Simulation summary

B in an interstitial position in elemental silicon (Si) (charge 0, spin 1/2, about Cs symmetry, nucleus: Si with 4 Si at 2.32 to 2.38 Å, 4.58 Å from the atom with the most spin) was studied in HSE (remark: this charge is never the stable one), where its spin density integrated over the atom's Voronoi cell equals 0.034 electrons, its local p-channel spin population (PAW-sphere projection) equals 0.006 electrons and its d contribution to the site's PAW-sphere spin magnetisation equals 0.003 electrons.